Calculated properties

Task: estimate the HSE06 result for CaScHf4Pt4Cu2Sn5Sb (space group P3m1, No. 156) (temperature: 300) (remark: k-mesh untested).
Answer: κ_L along the highest-κ_L direction (BTE, HSE06, 300 K) 8.28 W/(m K), average lattice thermal conductivity without isotope scattering at 300 K from the Boltzmann transport equation using HSE06 6.54 W/(m K), aa component of the lattice thermal conductivity tensor at 300 K (phonon Boltzmann equation, DFT-HSE06) 8.28 W/(m K), lattice thermal conductivity along the b axis at 300 K from the Boltzmann transport equation with HSE06 8.28 W/(m K) and κ_L along c at 300 K (HSE06, phonon BTE) 2.79 W/(m K)

Q: What does HSE06 give for RhSbO4 (space group I41md, No. 109) (temperature: 300)?
A: The κ_L along the highest-κ_L direction (BTE, HSE06, 300 K) is 58.99 W/(m K), the average lattice thermal conductivity without isotope scattering at 300 K from the Boltzmann transport equation using HSE06 is 43.30 W/(m K), the relative contribution of four-phonon processes to the scattering of heat-carrying modes at 300 K, from the Boltzmann transport equation with HSE06 is 8.8 %, the HSE06 BTE mean free path Λ_50 at 50% thermal conductivity accumulation at 300 K is 96.9 nm, the aa component of the lattice thermal conductivity tensor at 300 K (phonon Boltzmann equation, DFT-HSE06) is 34.88 W/(m K) and the lattice thermal conductivity along the b axis at 300 K from the Boltzmann transport equation with HSE06 is 34.88 W/(m K).

Task: estimate the HSE06 result for TlCuCdSiS4 (space group P31, No. 144) (temperature: 300).
Answer: κ_L along the highest-κ_L direction (BTE, HSE06, 300 K) 0.76 W/(m K), average lattice thermal conductivity without isotope scattering at 300 K from the Boltzmann transport equation using HSE06 0.71 W/(m K), relative contribution of four-phonon processes to the scattering of heat-carrying modes at 300 K, from the Boltzmann transport equation with HSE06 14.4 %, HSE06 BTE mean free path Λ_50 at 50% thermal conductivity accumulation at 300 K 43.7 nm, aa component of the lattice thermal conductivity tensor at 300 K (phonon Boltzmann equation, DFT-HSE06) 0.76 W/(m K) and lattice thermal conductivity along the b axis at 300 K from the Boltzmann transport equation with HSE06 0.76 W/(m K)

Q: What does HSE06 give for ZnBe2Te3 (space group Imm2, No. 44) (temperature: 300)?
A: The κ_L along the highest-κ_L direction (BTE, HSE06, 300 K) is 24.94 W/(m K), the average lattice thermal conductivity without isotope scattering at 300 K from the Boltzmann transport equation using HSE06 is 23.62 W/(m K), the relative contribution of four-phonon processes to the scattering of heat-carrying modes at 300 K, from the Boltzmann transport equation with HSE06 is 8.1 %, the HSE06 BTE mean free path Λ_50 at 50% thermal conductivity accumulation at 300 K is 165.3 nm, the aa component of the lattice thermal conductivity tensor at 300 K (phonon Boltzmann equation, DFT-HSE06) is 19.00 W/(m K) and the lattice thermal conductivity along the b axis at 300 K from the Boltzmann transport equation with HSE06 is 24.94 W/(m K).

Task: estimate the HSE06 result for TlBaLaSc2Se2S4 (space group P-1).
Answer: κ_L along the highest-κ_L direction (BTE, HSE06, 300 K) 1.05 W/(m K)

Task: estimate the HSE06+D3 result for SnReO3 (space group R-3, No. 148) (temperature: 300).
Answer: κ_L along the highest-κ_L direction (BTE, HSE06, 300 K) 18.21 W/(m K), average lattice thermal conductivity without isotope scattering at 300 K from the Boltzmann transport equation using HSE06 13.82 W/(m K), relative contribution of four-phonon processes to the scattering of heat-carrying modes at 300 K, from the Boltzmann transport equation with HSE06 2.0 %, HSE06 BTE mean free path Λ_50 at 50% thermal conductivity accumulation at 300 K 90.5 nm, aa component of the lattice thermal conductivity tensor at 300 K (phonon Boltzmann equation, DFT-HSE06) 18.21 W/(m K) and lattice thermal conductivity along the b axis at 300 K from the Boltzmann transport equation with HSE06 18.21 W/(m K)

Q: What does HSE06 give for KMgAlP2 (space group P3m1, No. 156) (temperature: 300)?
A: The κ_L along the highest-κ_L direction (BTE, HSE06, 300 K) is 7.55 W/(m K), the average lattice thermal conductivity without isotope scattering at 300 K from the Boltzmann transport equation using HSE06 is 5.87 W/(m K), the relative contribution of four-phonon processes to the scattering of heat-carrying modes at 300 K, from the Boltzmann transport equation with HSE06 is 10.2 %, the HSE06 BTE mean free path Λ_50 at 50% thermal conductivity accumulation at 300 K is 21.4 nm, the aa component of the lattice thermal conductivity tensor at 300 K (phonon Boltzmann equation, DFT-HSE06) is 7.55 W/(m K) and the lattice thermal conductivity along the b axis at 300 K from the Boltzmann transport equation with HSE06 is 7.55 W/(m K).

Q: What does HSE06 give for orthorhombic ZnGeN2 (space group Pna21) (temperature: 300)?
A: The κ_L along the highest-κ_L direction (BTE, HSE06, 300 K) is 68.18 W/(m K), the average lattice thermal conductivity without isotope scattering at 300 K from the Boltzmann transport equation using HSE06 is 69.74 W/(m K), the relative contribution of four-phonon processes to the scattering of heat-carrying modes at 300 K, from the Boltzmann transport equation with HSE06 is 3.5 %, the HSE06 BTE mean free path Λ_50 at 50% thermal conductivity accumulation at 300 K is 465.7 nm, the aa component of the lattice thermal conductivity tensor at 300 K (phonon Boltzmann equation, DFT-HSE06) is 62.75 W/(m K) and the lattice thermal conductivity along the b axis at 300 K from the Boltzmann transport equation with HSE06 is 63.32 W/(m K).

Task: estimate the HSE06 result for RaSnF6 (space group R-3, No. 148) (temperature: 300).
Answer: κ_L along the highest-κ_L direction (BTE, HSE06, 300 K) 1.19 W/(m K), average lattice thermal conductivity without isotope scattering at 300 K from the Boltzmann transport equation using HSE06 1.08 W/(m K), relative contribution of four-phonon processes to the scattering of heat-carrying modes at 300 K, from the Boltzmann transport equation with HSE06 26.7 %, HSE06 BTE mean free path Λ_50 at 50% thermal conductivity accumulation at 300 K 2.8 nm, aa component of the lattice thermal conductivity tensor at 300 K (phonon Boltzmann equation, DFT-HSE06) 1.03 W/(m K) and lattice thermal conductivity along the b axis at 300 K from the Boltzmann transport equation with HSE06 1.03 W/(m K)

Task: estimate the HSE06 result for rhombohedral Ca3SiO5 (space group R3m).
Answer: κ_L along the highest-κ_L direction (BTE, HSE06, 300 K) 2.77 W/(m K)

Task: estimate the HSE06 result for chromium dinitride (space group P63/mmc, No. 194) (temperature: 300).
Answer: κ_L along the highest-κ_L direction (BTE, HSE06, 300 K) 241.57 W/(m K), average lattice thermal conductivity without isotope scattering at 300 K from the Boltzmann transport equation using HSE06 228.36 W/(m K), relative contribution of four-phonon processes to the scattering of heat-carrying modes at 300 K, from the Boltzmann transport equation with HSE06 0.6 %, HSE06 BTE mean free path Λ_50 at 50% thermal conductivity accumulation at 300 K 154.2 nm, aa component of the lattice thermal conductivity tensor at 300 K (phonon Boltzmann equation, DFT-HSE06) 196.47 W/(m K) and lattice thermal conductivity along the b axis at 300 K from the Boltzmann transport equation with HSE06 196.47 W/(m K)

Q: What does HSE06 give for ZnIn3SnP5 (space group C222, No. 21) (temperature: 300)?
A: The κ_L along the highest-κ_L direction (BTE, HSE06, 300 K) is 37.62 W/(m K), the average lattice thermal conductivity without isotope scattering at 300 K from the Boltzmann transport equation using HSE06 is 36.85 W/(m K), the 4ph share of heat-carrying phonon scattering at T = 300 K in HSE06 is 21 %, the HSE06 BTE mean free path Λ_50 at 50% thermal conductivity accumulation at 300 K is 458.8 nm, the aa component of the lattice thermal conductivity tensor at 300 K (phonon Boltzmann equation, DFT-HSE06) is 30.93 W/(m K) and the lattice thermal conductivity along the b axis at 300 K from the Boltzmann transport equation with HSE06 is 36.79 W/(m K).